DFT results

HoPdIn in P-62m was studied in DFT-r2SCAN, where its mean atomic volume equals 21 Å3/atom.
TlBiVCl6 in P-31c was studied in r2SCAN+U+rVV10, where its mean atomic volume equals 30 Å3/atom.
Ba2 Pd5 Zn12 in R-3m, #166 was studied in DFT-r2SCAN, where its mean atomic volume equals 18 Å3/atom.
P1 Sn5 Te4 in Imm2, #44 was studied in r2SCAN+rVV10, where its mean atomic volume equals 30 Å3/atom.